First-principles data

| crystal | case | functional | average Ir–NH3 bond length [angstrom] | mean iridium–oxygen distance for inner-sphere water ligands [angstrom] | number of hydrogen bonds donated to outer-sphere water molecules | number of hydrogen bonds accepted from outer-sphere water molecules |
|---|---|---|---|---|---|---|
| [Ir(NH3)3(H2O)3]³⁺ complex in water | octahedral, singlet | B3LYP-D4/C-PCM with 12 explicit outer waters | 2.065 | 2.110 | 12 | 1 |